{"compound": "Al5C3N", "space_group": "P63mc", "system": "(21-30) surface, ending in Al3CN over Al4C4", "method": "r2SCAN", "mean of the two principal surface stresses (tension positive) [N/m]": 0.5}